Task: estimate the TASK result for oxygen at an interstitial site near the junction of orthorhombic-phase Hf₀.₅Zr₀.₅O₂(100) and amorphous SiO₂ (depth of 4.8 Å in amorphous SiO₂ from interface 1, 2 Si neighbor(s) in charge state 0, 2 Si neighbor(s) in charge state -2) (remark: one site in one model; shallow levels aren't counted; the defect moves or rebonds away from this site; its depth differs with its charge).
Answer: stable charge with the Fermi level at the VBM of orthorhombic Hf0.5Zr0.5O2 0.00 e and stable charge with the Fermi level at the CBM of orthorhombic Hf0.5Zr0.5O2 -2 e